Crystal	Symmetry	Functional	Result
Cs$_2$I$_4$NaTl	P2/m	r2SCAN+rVV10	average volume per atom 46.2 Å³/atom
Fe$_4$P$_{12}$Zr	Im$\bar{3}$	r2SCAN	average volume per atom 13.5 Å³/atom
Br$_8$Fe$_2$KPb	C2/m	r2SCAN+U+rVV10	average Bader charge of K 0.87 e; average Bader charge of Pb 1.23 e; average Bader charge of Fe 1.33 e; average Bader charge of Br -0.60 e
Am3CmZr4O14	R-3m	r2SCAN	spin splitting between the valence band edges 1.36 eV; spin splitting between the conduction band edges 1.01 eV
KNa2Ag3Cl6	C2/m	HSE06	theoretical E$_g$ (direct) 4.08 eV; theoretical band gap in the presence of spin-orbit coupling 3.91 eV
Ba$_2$GaNi$_2$	C2/c	r2SCAN	optical reflectivity R at 450 nm 52 %; optical reflectivity R at 550 nm 52 %; optical reflectivity R at 633 nm 54 %; optical reflectivity R at 650 nm 54 %
OSe$_3$Te	P1	r2SCAN+rVV10	band-gap shift per unit pressure -220 meV/GPa; theoretical derivative of the band gap with respect to ln V 2.42 eV; theoretical slope of the minimum direct gap vs. ln(V/V$_0$) 2.69 eV; inverse volume compressibility 11.0 GPa
HO$_3$V	P2$_1$/m	r2SCAN+rVV10	electron effective mass along b 1.8 mₑ; electron effective mass along the a axis 2.7 mₑ
CrMoW$_6$	P4/mmm	r2SCAN	magnitude of e²qQ/h at the Cr site 0.738 MHz; frequency of the uppermost Cr NQR line 0.369 MHz
ordered BaIn$_{0.5}$Ga$_{3.5}$	P$\bar{4}$m2	r2SCAN	shortest Ga–Ga distance 2.59 Å; d$_{NN}$(In–Ga) 2.76 Å; d$_{NN}$(Ba–Ga) 3.51 Å
3R-NbS$_2$	R3m	r2SCAN+rVV10	valence-band hole effective mass within the ab plane 2.8 mₑ; m$_h$* (∥ c) 9.1 mₑ
As$_2$Bi$_3$La$_6$Te	C2/m	r2SCAN+rVV10	5d-projected local density of states at the Fermi level per eV per lanthanum atom 0.36; 4f-projected local density of states at the Fermi level per eV per lanthanum atom 0.047; 6s-projected local density of states at the Fermi level per eV per bismuth atom 0.001; 6p-projected local density of states at the Fermi level per eV per bismuth atom 0.072; 4s-projected local density of states at the Fermi level per eV per arsenic atom 0.001; 4p-projected local density of states at the Fermi level per eV per arsenic atom 0.047
Cs3Am2Cl8	P-1	r2SCAN+rVV10	average atomic basin volume of cesium from Bader analysis 39.3 Å^3; average atomic basin volume of americium from Bader analysis 22.2 Å^3; average atomic basin volume of chlorine from Bader analysis 35.7 Å^3
Br$_3$Ir	C2/m	r2SCAN+rVV10	K/μ 1.90; longitudinal acoustic velocity 2.60 km/s; transverse sound velocity 1.45 km/s; average acoustic velocity 1.61 km/s; θ$_D$ 162 K; minimum lattice thermal conductivity 0.35 W/(m·K)
AgBaCuF$_6$	P312	r2SCAN	average volume per atom 16.6 Å³/atom
InNi$_2$Pt	I4/mmm	r2SCAN	L* 81; a* coordinate in CIELAB color space 0.00; b* value 9; C* value in CIELAB color space 9